Formula & Case & Functional & Remark & Potential step (top vacuum minus bottom vacuum) [mV] \\
\hline
a bilayer of GaSe-type Ga2SSe (Se-Ga-Ga-S from the bottom) on HfS2 midway between AbC AccA and AbC BaaB stacking & sites lettered from the bottom, anions in capitals, strained to a common lattice & HSE06-D3(BJ) on r²SCAN+rVV10 geometries & not checked against measurements & -205.9 \\
bilayer of BiTeCl (Te-Bi-Cl from the bottom) in AbC BcA stacking & atomic planes listed from the bottom, A/B/C for anions and a/b/c for cations & HSE06-D3(BJ) on r²SCAN+rVV10 geometries & not checked against measurements & -2018.0 \\